{"formula": "Zr2Au4Ag3", "sg": "C2/m", "xc": "DFT (PBEsol)", "formation energy [eV/atom]": -0.35}
{"formula": "K2TeF2Cl4", "sg": "I4/mmm", "xc": "DFT (PBEsol)", "formation energy [eV/atom]": -1.64}